## Tl<sub>4</sub>GeTe<sub>3</sub> [I4/mcm, No. 140]
PBE results
ρ<sub>calc</sub>: 8.26 g/cm3
E<sub>hull</sub> (compound itself excluded from the hull): 72 meV atom⁻¹
E<sub>coh</sub>: 2.56 eV/atom
DOS at E<sub>F</sub>: 0.019 per eV per atom

## MnPd<sub>2</sub>F<sub>6</sub> [P2<sub>1</sub>/c, No. 14]
r2SCAN+U results
ΔH<sub>f</sub>: -1.9 eV/atom

## ZnMnSe<sub>2</sub> [P-4m2, No. 115]
PBEsol results
V/N: 23 Å3/atom

## Ca<sub>3</sub>SbCl<sub>9</sub> [Pm-3m, No. 221]
r2SCAN+rVV10 results
ρ<sub>calc</sub>: 3.00 g/cm3
E<sub>hull</sub> (compound itself excluded from the hull): 179 meV atom⁻¹
E<sub>coh</sub>: 3.74 eV/atom